According to PBEsol, P₆Pb₂SiZn₃ (No. 5) has a frequency of the lowest Γ-point optical mode (negative values denote imaginary frequencies) of 54.72 cm-1.